Computed values

crystal  space group  case  theory  remark  result
Pt$_2$NiPdSi$_4$  Pm  2/2 superlattice  DFT (PBE)  doubtful: differences from other cells or methods may come from unequal k-meshes, smearings or other settings  electronic DOS in a window of about ±0.4 eV centered on the Fermi energy 0.279 states/eV per atom
NbWS$_4$  P$\bar{6}$m2  -  GFN1-xTB (tight binding)  -  mean atomic volume 16.8 Å³/atom
RuPtNi2Si2Ge2  P1  2 + 2 superlattice  DFT-LDA  doubtful: it includes the strain energy of another functional's geometry  enthalpy of formation -0.52 eV atom⁻¹
Cu2MnIn  Fm-3m  -  revPBE  -  electronic DOS in a window of about ±0.4 eV centered on the Fermi energy 0.369 states/eV per atom; spin polarisation near the Fermi level -15.80 %; largest on-site spin moment 3.499 μB